Simulation summary

the gas-phase dissociation Zr(NMe2)2(OH)⁺ → Zr(NMe2)(OH)⁺ + NMe2
functional: ωB97M-V//ωB97X-D3(BJ)
remark: not checked against measurements
fragmentation energy at 0 K: 4.08 eV

the gas-phase dissociation OEt⁺ (rearranged) → C2H5 + O⁺, parent molecule: ethoxyl radical
functional: ωB97M-V//ωB97X-D3(BJ)
remark: not checked against measurements; unsure, as CCSD(T) disagrees
fragmentation energy at 0 K: 11.54 eV

gas-phase dissociation Ru(CO)3(NCMe)⁺ → Ru(CO)2(NCMe) + CO⁺, NCMe: acetonitrile
functional: ωB97M-V//ωB97X-D3(BJ)
remark: not checked against measurements; far from the other functionals
fragmentation energy at 0 K: 9.54 eV

dissociation of rearranged ZrCl3(OCH2CF3)⁺ into ZrCl2(OCH2CF3) and Cl⁺ in the gas phase
functional: ωB97M-V//ωB97X-D3(BJ)
remark: not checked against measurements
fragmentation energy at 0 K: 7.35 eV

fragmentation pathway [CoH(CO)2]⁺ → Co(CO)2 + [H]⁺ (gas phase)
functional: ωB97M-V//ωB97X-D3(BJ)
remark: not checked against measurements; the double hybrid and the other functionals disagree
fragmentation energy at 0 K: 8.27 eV

H⁻ formation from gas-phase CHF2CF2⁻ by neutral loss of C2F4, parent molecule: 1,1,2,2-tetrafluoroethyl radical
functional: ωB97M-V//ωB97X-D3(BJ)
remark: not checked against measurements
fragmentation energy at 0 K: 2.98 eV

gas-phase dissociation NbEtF4⁺ → NbEtF3⁺ + F
functional: ωB97M-V//ωB97X-D3(BJ)
remark: not checked against measurements
fragmentation energy at 0 K: 3.32 eV

neutral loss of I from rearranged gaseous PdI2⁺ yielding the fragment ion PdI⁺
functional: ωB97M-V//ωB97X-D3(BJ)
remark: not checked against measurements; unsure, as CCSD(T) disagrees; includes a large, rough spin-orbit shift; a ground state's spin is unsure
fragmentation energy at 0 K: 1.54 eV